Formula, Space group, Method, Formation enthalpy [eV/atom]
Eu(OH)2Br, P21/m, r2SCAN+rVV10, -1.96
AsTeS, Pba2, r2SCAN+D4, -0.03